Calculated properties

monoclinic O2 Sn1 Zn1 (P2_1/m) / r2SCAN+D3(BJ) / electron effective mass 0.38 m_e
tetragonal ordered PbS0.5Se0.5 (P-4m2) / PBEsol (remark: doubtful: the gap is so narrow that the bands may be inverted) / electron effective mass 0.43 m_e
defect chalcopyrite CdIn2Te4, +1.6% uniaxial strain along [001], other dimensions held / PBEsol / electron effective mass 0.09 m_e [observed: unstrained CdIn2Te4 (I-4): electron mass 0.15 m_e (approximate, thermoelectric power)]
Ge3Si5 (Pm) / PBE (remark: doubtful: the gap is so narrow that the bands may be inverted) / electron effective mass 0.32 m_e
Mg2Zn3O5 (Imm2), +1% biaxial strain in the (001) plane / LDA / electron effective mass 0.24 m_e
Cd1 Mo1 O6 Se1, freestanding sheet, -3% biaxial strain in its plane / r2SCAN / electron effective mass 1.51 m_e
tetragonal La1 Nb1 O4 (P-4m2) / PBEsol (remark: doubtful) / electron effective mass 0.64 m_e
monoclinic Cl4 Zr1 (P2/c), -4.5% uniaxial strain along [010] / LDA (remark: doubtful) / electron effective mass 3.11 m_e